[PBEsol] Pb4SSeTe2 (R3m): hole mass (harmonic mean over directions) = 0.580 m_e